First-principles data

Formula	Space group	Case	Functional	Remark	Result
B5SbAs4	R3m	-	DD-r2SCANH	-	calculated widest DOS gap near the Fermi level EF 1.294 eV; calculated energy gap between occupied and unoccupied states 1.294 eV
La2Ir4InGa3	P-4m2	ruthenium dopant on an iridium site (RuIr) (site 1 of 3), doped with 25% ruthenium	BLYP	-	D(E) averaged from about 0.4 eV below to about 0.4 eV above EF 0.548 states/eV per atom
Au6GeBi2	P-3m1	-	HSE12	-	calculated band-gap energy 0.0 eV
HfSnPt2Se8	C2/m	neutral missing selenium atom (VSe) (site 2 of 4), pure-element reservoirs, 24-atom supercell	OFR2	doubtful: it includes the strain energy of another functional's geometry	defect formation enthalpy ΔHf 1.9 eV
Ti8C2N3	C2/m	-	PET-OMAD-S (machine-learned potential)	-	modulus of rigidity (Hill average) 109.2 GPa; Young's modulus (Voigt–Reuss–Hill average) 272.3 GPa; ν_VRH 0.247; longitudinal wave speed cL in a polycrystal 8.094 km s⁻¹; transverse wave speed cT in a polycrystalline solid 4.694 km s⁻¹; Debye characteristic temperature from elastic data 685.7 K
Pt3Cu	P4/mmm	(110) face, 5.8-Å-thick slab	r2SCAN+SOC	-	D(E) averaged from about 0.2 eV below to about 0.2 eV above EF 1.222 states/eV per atom
Mg3RhGa2	Immm	(001) face, 7.7-Å-thick slab	DFT-r2SCAN	-	workfunction 3.6 eV
Pb3Sn2S2Se3	R3m	-	PET-MAD-S 1.6 (machine-learned potential)	-	wavenumber of the lowest-lying optical phonon at the Brillouin zone centre (negative if imaginary) 21.52 1/cm
Ta4AlC3 MAX phase	-	magnesium dopant on a tantalum site (MgTa) (6-fold site), doped with 4.17% magnesium	DFT-r2SCAN	-	a-axis length 3.118 angstrom; c-axis lattice parameter 24.20 angstrom; mean distance between the dopant and its 6 nearest neighbours 2.248 angstrom; ΔV/V (per-atom volumes) -0.231 %
Cs2RuCl6	Fm-3m	-	PBEsol+DMFT	-	largest long-lived d-shell local moment in the paramagnetic state 1.755 μB; maximum instantaneous local moment of a d shell 2.134 μB
PdNi3In6	P3m1	neutral interstitial carbon atom (C_{i}), 30 atoms/cell	r2SCAN+rVV10+SOC	-	D(E) averaged from about 0.4 eV below to about 0.4 eV above EF 0.307 states/eV per atom
La4Pt3Ni	Pmm2	palladium dopant on a nickel site (PdNi), 1 out of 4	rMS-RPBEl	-	D(E) averaged from about 0.4 eV below to about 0.4 eV above EF 0.735 states/eV per atom
InGaAl4Se6	Cm	-	r2SCAN+D3(BJ)	doubtful	electron band mass 0.33 m0
Co8Ni	I4/mmm	-	PBEsol+DMFT	-	largest long-lived d-shell local moment in the paramagnetic state 0.719 μB; maximum instantaneous local moment of a d shell 1.604 μB
Ga7Te10	R32	Cu substituting for Te (site 1 of 5), 1 in 20	DFT-PBEsol	-	energy of substitution 2.3 eV
Pb3Hg3SeS5	Cm	-	PET-OMAD-S (machine-learned potential)	-	K0 36 GPa
PbTe2	I4/mcm	(100) surface, 13.8 Å film	DFT-PBEsol	doubtful: the gap is so narrow that the bands may be crossed or inverted	calculated band-gap energy 0.1 eV
RuAsSe	P2_1	-	DFT-r2SCAN	-	harmonic mean of the directional hole effective masses 0.876 m0
NbFeP	Pnma	(010) surface, 5.3 Å film	DFT-PBEsol	-	workfunction 4.5 eV
Pt2NiCu5	R3m	-	optB88-vdW	-	D(E) averaged from about 0.2 eV below to about 0.2 eV above EF 0.668 states/eV per atom; degree of spin polarisation around EF -39.44 %; maximum spin magnetic moment on a single atom 0.475 μB
Ag2InBS4	I-4	(100) surface, 13.9 Å film	HISS	-	calculated band-gap energy 2.8 eV
La6IrSn2	P-62m	-	r2SCAN+SOC	-	D(E) averaged from about 0.2 eV below to about 0.2 eV above EF 1.265 states/eV per atom
RuFeIr3	-	(001) film, about 10 Å thick (on the ordered crystal's own axes), with Co for the outermost Ir	vdW-DF-C09	-	workfunction 4.8 eV
Ba3SiI2	Fddd	As substituting for Si, 1 in 4	DFT-r2SCAN	-	a-axis length 10.09 angstrom; b lattice parameter 14.09 angstrom; c-axis lattice parameter 29.56 angstrom; mean distance between the dopant and its 6 nearest neighbours 3.281 angstrom; ΔV/V (per-atom volumes) -1.830 %